Computed values

At the optB88-vdW//rev-vdW-DF2 level, the bond scission of adsorbed CNC(CH3)NCHO that gives CHNC(CH3)NC* and O* on iridium (111) (remark: the same calculation in rev-vdW-DF2 missed its lab check) shows an E<sub>a</sub> from the adsorbed reactant of 1.08 eV.
At the optB88-vdW//rev-vdW-DF2 level, the reaction Ru(dmpd)2* → Ru(CH3C(CH)CHC(CH2)CH3)(dmpd)* + H* on Ru(10-15) (dmpd: 2,4-dimethylpentadienyl) (remark: the same calculation in rev-vdW-DF2 missed its lab check) shows an E<sub>a</sub> from the adsorbed reactant of 0.06 eV and an apparent activation energy relative to the gas-phase reactant of -4.37 eV.
At the rev-vdW-DF2 level, CH<sub>2</sub>N* dissociation to CH<sub>2</sub>* + N* at the (111) surface of molybdenum (remark: this method missed its lab check) shows an E<sub>a</sub> from the adsorbed reactant of 0.74 eV.
At the r2SCAN+rVV10//rev-vdW-DF2 level, C<sub>2</sub>H<sub>4</sub>* ⟶ 2 CH<sub>2</sub>* on tetragonal MoSi<sub>2</sub>(112) with Si termination (remark: the same calculation in rev-vdW-DF2 missed its lab check) shows an E<sub>a</sub> from the adsorbed reactant of 1.66 eV and an apparent activation energy relative to the gas-phase reactant of 0.15 eV.
According to r2SCAN+rVV10//rev-vdW-DF2, O<sub>2</sub>(ads) → 2 O(ads) on Rh(111) with 6.0 preadsorbed Cl atoms per nm² (1.01 nm² cell) (remark: the same calculation in rev-vdW-DF2 missed its lab check on clean surfaces' barriers; the slab's lower magnetic state isn't used) has an E<sub>a</sub> from the adsorbed reactant of 0.35 eV, a reverse E<sub>a</sub> relative to isolated adsorbed products of 2.56 eV and a TS energy shift, covered minus clean surface, gas-referenced of 0.74 eV.